We ran DFT-HSE06 on RaAgSF (P4/nmm) and found that its theoretical band gap is 2.2 eV.